First-principles data

Q: What does HSE06 on r2SCAN geometries give for an O atom (bonded to 2 Ga and 1 Zn; to 3 Ga without the defect; 2.61 Å from the defect) at an O vacancy with one H 2.5 Å away (charge -1; as H on metal; the missing O was bonded to 2 Ga and 2 Zn; the metals nearest to the vacant site are Zn at 1.6 Å, Ga at 2.1 Å, Ga at 2.2 Å, Zn at 2.4 Å and Ga at 3.6 Å) in Ga-Zn-O in the amorphous phase (Ga:Zn at. ratio 2:1) (remark: such values missed their lab check; a learned potential made the glass; metals trap two of the electrons)?
A: The ¹⁷O quadrupole coupling C_Q (eQV_zz/h) is -5.09 MHz.

Q: What does r2SCAN on r2SCAN+rVV10 geometries give for a surface N atom (bonded to 2 H and Si, and to Cl of the adsorbate; donating an H bond to N; level with the adsorbate-free surface's top heavy atom) beside intact adsorbed ClF3 on Si(100)-2×1 surface saturated with H–Si–Si–NH2 dimers, all oriented the same way within a row (at a coverage of 0.85/nm²) (remark: at best metastable, as a reacted form is lower)?
A: The ground-state q_Bader(N) is -1.36 e and the net Bader charge of the core-ionized nitrogen atom, core-hole charge included is -1.34 e.

Q: What does r²SCAN give for an O atom (bonded to 1 Ga and 2 Zn; 3.11 Å from the defect) at interstitial H (charge -1; as a hydroxyl; nearest metals Zn at 2.4 Å, Ga at 2.5 Å, Ga at 2.6 Å, Zn at 2.6 Å and Ga at 2.9 Å) in Ga-Zn-O in the amorphous phase (Ga:Zn at. ratio 1:1) (remark: not checked against measurements; a learned potential made the glass; metals trap two of the electrons; without the cell's charged background, about 0.2 eV higher per unit of positive charge; with the core hole its sign may differ)?
A: The initial-state O 1s core-level shift (CLS) from the mean O binding energy in the defect-free film is -0.34 eV and the initial-state contribution to the O 1s binding energy shift, referenced to the same atom with no defect present is -0.07 eV.

Q: What does DD-PBE0 on HSE06 geometries give for Hg on Mg's site in MgO (Fm-3m) (charge +2, spin 1, about Oh symmetry)?
A: The net unpaired spin on all mercury atoms combined is 0.39 electrons, the net unpaired spin on all magnesium atoms combined is -0.01 electrons and the net unpaired spin on all oxygen atoms combined is 1.62 electrons.

Task: estimate the HISS result for Re on the Sn site in cassiterite (O2Sn) (spin-polarized, total moment 2 μB at charge state +1 and 3 μB at charge state 0) (remark: such values missed their lab check).
Answer: reorganisation energy λ for q = +1, starting at the q = 0 equilibrium geometry 0.99 eV, S_HR in charge state +1, from the geometry of charge state 0 16, ħω_eff, charge state q = +1, along the +1/0 configuration coordinate 59 meV, reorganisation energy λ for q = 0, starting at the q = +1 equilibrium geometry 1.03 eV, S_HR in charge state 0, from the geometry of charge state +1 17 and ħω_eff, charge state q = 0, along the +1/0 configuration coordinate 57 meV

Q: What does DD-PBE0 on HSE06 geometries give for Nb on the Si site in 4H-CSi (4H polytype, charge -1, spin 1, on the quasi-cubic site of Si, about C3v symmetry, nucleus: C with 4 Si at 1.88 Å, 4.24 Å from the atom with the most spin, mean of 6 alike)?
A: The ¹³C Fermi contact term a is 5.25 MHz, the ¹³C anisotropic hyperfine parameter b (A∥ = a + 2b) is 0.44 MHz and the local spin population from Voronoi analysis is 0.008 electrons.

Q: What does HSE give for Pt adsorbed on free-standing monolayer 1T-SnSe2 (remark: such sites, shapes and spins missed their lab check)?
A: The height of the Pt atom above the outermost atomic plane (q = +1) is 0.11 Å, the net Bader charge of Pt in the +1 charge state is -0.21 e, the M_tot (spin only, q = 0) is 0.0 μ_B, the shortest Pt–Se bond length, charge state 0 is 2.42 Å, the height of the Pt atom above the outermost atomic plane (q = 0) is 0.11 Å and the net Bader charge of Pt in the 0 charge state is -0.31 e.

Task: estimate the HSE result for Ti on the Ga site in gallium phosphide (GaP) (charge 0, spin 1/2, about D2 symmetry, nucleus: P with 4 Ga at 2.36 Å, 5.96 Å from the atom with the most spin, mean of 4 alike) (remark: the isotropic part lacks core polarization).
Answer: isotropic component of the phosphorus-31 hyperfine tensor -2.15 MHz and ³¹P dipolar HFC A_dip (A∥ = A_iso + 2A_dip) -0.48 MHz